Calculated properties

amorphous InGaZnO4 of low density (5.24 g/cm³), O atom (bonded to 4 In at 2.12 to 2.49 Å), defect-free, quenched sample 4 by r2SCAN with semicore states (remark: such values missed their lab check; a learned potential made the glass) -> ¹⁷O quadrupole coupling constant (C_Q) 3.15 MHz